Calculated properties

compound & symmetry & system & theory & remark & result \\
\hline
Sc8SnSi3N2 & Amm2 & - & DFT-PBEsol & - & D(E) averaged from about 0.4 eV below to about 0.4 eV above E$_{F}$ 0.640 states/eV per atom \\
PuAl3 & Pm-3m & +1.5% biaxial strain in the (001) plane & WC & - & D(E) averaged from about 0.4 eV below to about 0.4 eV above E$_{F}$ 1.085 states/eV per atom; maximum spin magnetic moment on a single atom 4.955 Bohr magnetons \\
YSiGe & P6/mmm & - & MS-PBEl & - & D(E) averaged from about 0.4 eV below to about 0.4 eV above E$_{F}$ 0.509 states/eV per atom \\
Ni$_{3}$CoGe$_{2}$ & P3m1, trigonal & - & DFT-r2SCAN & - & D(E) averaged from about 0.4 eV below to about 0.4 eV above E$_{F}$ 0.659 states/eV per atom \\
Ge5C7 & Cm & -3.6% biaxial strain in the (001) plane, other dimensions held & rSCAN & - & D(E) averaged from about 0.4 eV below to about 0.4 eV above E$_{F}$ 0.173 states/eV per atom \\
CoAu2In & Pmmm & - & DFT-r2SCAN & doubtful: it relaxed to a cell whose proportions differ from the given one's by over 8% & D(E) averaged from about 0.4 eV below to about 0.4 eV above E$_{F}$ 0.382 states/eV per atom; arithmetic mean of the Voigt and Reuss shear moduli 27.40 GPa; Hill-averaged Young's modulus 76.62 GPa; highest zone-center phonon frequency of the computed cell 160.0 cm^-1; maximum spin magnetic moment on a single atom 1.938 Bohr magnetons; μ$_{orb}$ of the most magnetic element 0.067 Bohr magnetons \\
TaS2 & Pa-3 & - & r²SCAN+rVV10 & - & D(E) averaged from about 0.4 eV below to about 0.4 eV above E$_{F}$ 0.815 states/eV per atom \\
CoNbTa & P4/nbm, tetragonal & - & DFT-r2SCAN & - & D(E) averaged from about 0.4 eV below to about 0.4 eV above E$_{F}$ 0.899 states/eV per atom \\
V$_{2}$Hf$_{2}$SSe$_{7}$ & P3m1, trigonal & - & SOGGA & - & D(E) averaged from about 0.4 eV below to about 0.4 eV above E$_{F}$ 0.435 states/eV per atom; spin polarisation near the Fermi level -15.34 %; maximum spin magnetic moment on a single atom 0.971 Bohr magnetons \\
Mo$_{3}$HfSe$_{2}$Te$_{6}$ & P3m1, trigonal & - & BEEF-vdW & - & D(E) averaged from about 0.4 eV below to about 0.4 eV above E$_{F}$ 0.284 states/eV per atom \\
W$_{3}$MoTe$_{8}$ & P$\bar{1}$, triclinic & - & BEEF-vdW & - & D(E) averaged from about 0.4 eV below to about 0.4 eV above E$_{F}$ 0.286 states/eV per atom \\
Y2Au2ZnHg2 & P-1 & P-1 order with 25% unlike pairs & DFT-PBEsol & doubtful: a label or description may not fit the structure that was computed & D(E) averaged from about 0.4 eV below to about 0.4 eV above E$_{F}$ 0.507 states/eV per atom; relative energy E$_{rel}$ (reference: Cm ordering) 14.03 meV per atom \\